DFT results

Formula	Space group	System	Method	Remark	Result	measured
monoclinic Hg₂CdC₃N₆	C2/m	-	hybrid DFT (HSE06)	doubtful: two programs disagree under PBEsol	computed band-gap energy 2.10 eV	-
rhombohedral TlLuS₂	R3̄m	indium atom occupying a thallium lattice site, 1 out of 7	hybrid DFT (HSE06)	doubtful: it includes the strain energy of another functional's geometry	substitution energy 0.39 eV	-
platinum	-	(311)-oriented surface, 7.1 Å thin film	BEEF-vdW	-	computed band-gap energy 0.00 eV	bulk Pt (Fm-3m): band gap = 0 eV (a metal, no gap)
L12 Cu₃Pt	-	-	optPBE-vdW	-	D(E) averaged from about 0.4 eV below to about 0.4 eV above E_F 0.489 states/eV per atom	-
monoclinic TaAgSrS₄	P2₁/m	(001)-oriented surface, 7.7 Å thin film	DFT (PBEsol)	-	surface energy γ 0.35 J/m^2	-
monoclinic ordered InP₀.₅Sb₀.₅	Cm	(010)-oriented surface, 10.9 Å thin film	HISS+SOC	-	electron affinity χ 3.86 eV	-
cubic CoRbKF₆	F4̄3m	-	DFT (PBEsol)	-	D(E) averaged from about 0.4 eV below to about 0.4 eV above E_F 0.476 states/eV per atom; spin polarisation of the electronic states near the Fermi level -94.45 %; maximum spin magnetic moment on a single atom 0.801 μ_B	-
trigonal Al₂In₂P₃As	P3m1	(112̄0)-oriented surface, 6.1 Å thin film	DFT (PBEsol)	-	E_vac − E_VBM 5.55 eV	-